DFT results

Crystal & Theory & Result \\
\hline
O2 on a single molybdenum adlayer on the (110) face of tungsten with 1/4 of a monolayer of chemisorbed oxygen & the mean of r²SCAN and BEEF-vdW & O2 dissociation energy barrier ΔE‡ 0.00 eV; energy change on dissociative chemisorption of O2 -7.62 eV; φ of the starting surface before O2 is added 4.75 eV \\
O2 on the clean (0001) face of ruthenium at an applied strain of +2% & the mean of r²SCAN and BEEF-vdW & O2 dissociation energy barrier ΔE‡ 0.00 eV; energy change on dissociative chemisorption of O2 -5.65 eV; φ of the starting surface before O2 is added 5.02 eV \\
O2 on a clean Rh monolayer on Ir(111) & the mean of r²SCAN and BEEF-vdW & O2 dissociation energy barrier ΔE‡ 0.00 eV; energy change on dissociative chemisorption of O2 -3.82 eV \\
O2 on O-covered Rh(111) (θO = 1/2 ML) at a strain of -2% & BEEF-vdW (Quantum ESPRESSO) & O2 dissociation energy barrier ΔE‡ 0.47 eV; energy change on dissociative chemisorption of O2 -0.75 eV; φ of the starting surface before O2 is added 6.60 eV \\
O2 on Nb(110) in the presence of 1/4 ML of O adatoms & r²SCAN (our DFT code) & O2 dissociation energy barrier ΔE‡ 0.00 eV; energy change on dissociative chemisorption of O2 -9.82 eV; φ of the starting surface before O2 is added 4.38 eV \\
O2 on V(110) at zero precoverage & BEEF-vdW (VASP) & O2 dissociation energy barrier ΔE‡ 0.00 eV; energy change on dissociative chemisorption of O2 -9.97 eV; φ of the starting surface before O2 is added 4.93 eV \\
O2 on Ti(0001) at zero precoverage & HSE06 (VASP) & O2 dissociation energy barrier ΔE‡ 0.00 eV; energy change on dissociative chemisorption of O2 -12.84 eV; φ of the starting surface before O2 is added 4.65 eV \\
O2 on Pd(111) in the presence of 1/2 ML of O adatoms & r²SCAN (our DFT code, free layers: 2, k points: 12, layers: 4) & O2 dissociation energy barrier ΔE‡ 1.89 eV; energy change on dissociative chemisorption of O2 0.53 eV; φ of the starting surface before O2 is added 6.29 eV \\
O2 on Mo(110) with 3/8 ML of preadsorbed O away from the pair & HSE06 (VASP, layers: 4) & O2 dissociation energy barrier ΔE‡ 0.14 eV; energy change on dissociative chemisorption of O2 -6.90 eV; φ of the starting surface before O2 is added 5.00 eV \\
O2 on a clean Pt monolayer on Ir(111) & BEEF-vdW (Quantum ESPRESSO) & O2 dissociation energy barrier ΔE‡ 0.44 eV; energy change on dissociative chemisorption of O2 -0.99 eV; φ of the starting surface before O2 is added 5.73 eV \\
O2 on a clean Pd monolayer on Pt(111) & the mean of r²SCAN and BEEF-vdW & O2 dissociation energy barrier ΔE‡ 0.00 eV; energy change on dissociative chemisorption of O2 -2.24 eV; φ of the starting surface before O2 is added 5.22 eV \\
O2 on W(110) in the presence of 1/4 ML of O adatoms & HSE06 (our DFT code) & O2 dissociation energy barrier ΔE‡ 0.02 eV; energy change on dissociative chemisorption of O2 -8.04 eV; φ of the starting surface before O2 is added 4.87 eV \\